DFT results

[BLYP] hexagonal Ti3C2Si (space group P63/mmc, #194): density of states within about 0.4 eV of the Fermi level = 0.328 states/eV per atom